Simulation summary

Task: estimate the BEEF-vdW result for CaPbGeO4 [Fdd2] (remark: doubtful: the cell and its end members may not have kept one structure).
Answer: energy of mixing from Ca2GeO4 and Pb2GeO4 in the Fddd structure -2.000 meV/atom